According to r2SCAN+rVV10, the reaction Ge-S + NH3 → Ge-NH2 + H-S of one molecule with one Ge-S bond in amorphous GeS2 (at one 2.15 Å bond picked for a low transition state, with the attacked Ge bonded to 3 S, and the leaving S to 2 Ge at an angle of 105° to the bond, at the transition state) (remark: a learned potential made the glass; the highest of 2 saddles) has a Bader charge of the attacked Ge of 1.55 e, a Bader charge of the leaving S of -0.56 e, a Bader charge of the molecule's N of -1.32 e and a Bader charge of the transferred H of 0.32 e.

At the r2SCAN+rVV10 level, the reaction Ge-Se + H2 → Ge-H + H-Se of one molecule with one Ge-Se bond in amorphous GeSe (at one 2.48 Å bond picked for a low transition state, with the attacked Ge bonded to 2 Se and 2 Ge, and the leaving Se to 2 Ge at an angle of 86° to the bond, with the molecule beside it, before it reacts) (remark: a learned potential made the glass) shows a Bader charge of the attacked Ge of 0.44 e, a Bader charge of the leaving Se of -0.54 e, a Bader charge of the molecule's attacking H of 0.02 e and a Bader charge of the transferred H of -0.05 e.

According to r2SCAN+rVV10, the reaction Ge-Se + HF → Ge-F + H-Se of one molecule with one Ge-Se bond in vitreous GeSe2 (pristine network before the molecule arrives, at one representative 2.41 Å bond from the attacked Ge in its GeSe4 unit to the leaving Se, which bridges 2 Ge at 103°) (remark: a learned potential made the glass) has a Bader charge of the attacked Ge of 0.97 e and a Bader charge of the leaving Se of -0.51 e.

According to r2SCAN+rVV10, the reaction Ge-O + HBr → Ge-Br + H-O of one molecule with one Ge-O bond in vitreous GeO2 (unreacted host alone, at one 1.75 Å bond selected for a low saddle-point energy, between the attacked Ge (bonded to 4 O) and the leaving O (bonded to 2 Ge, bond angle 127°)) (remark: a learned potential made the glass) has a Bader charge of the attacked Ge of 2.51 e and a Bader charge of the leaving O of -1.24 e.